Compound, Space group, System, Method, Remark, Result
thallous triiodide (TlI3), "Pnma, no. 62", "(001) facet, 9.6 Å thin film", PBEsol, -, conduction band minimum below the vacuum level 4.41 eV
Ru2Al3, I4/mmm, "Bi substituting for Al (next to 6 Al and 8 Ru), 1 in 15", WC, -, N(E) within ~0.4 eV of EF 0.253 states/eV per atom
Sn2VO6, "C2/m, no. 12", -, MACE-MPA-0 (machine-learned potential), -, bulk elastic modulus 130 GPa
Ni5Cu, P4/mmm, -, PBEsol+DMFT, -, largest paramagnetic-state d-shell local moment at long times 0.315 μ_B; largest equal-time local magnetic moment of any d shell 1.041 μ_B; effective mass enhancement 2.198
CrHf2N3, "Immm, no. 71", "(010) facet, 8.9 Å thin film", r²SCAN, -, work function 2.38 eV
Zr3N2, R3m, "neutral N vacancy (site 2 of 2), 35-atom cell", r²SCAN, -, N(E) within ~0.4 eV of EF 0.567 states/eV per atom
Zn4PdAg3Ba2, "C222, no. 21", -, PBEsol, doubtful: a label or description may not fit the structure that was computed, formation energy referenced to the I4/mmm phases of BaAg2Zn2 and BaPd2Zn2 5.720 meV per atom
MnMgRb2F6, "P4/mmm, no. 123", "neutral vacancy on the Rb sublattice (V_Rb), 30-atom simulation cell", r²SCAN, not the ground state, mean outward displacement of first-shell atoms from the defect site 0.051 Å; maximum host-atom displacement Δr_max 0.124 Å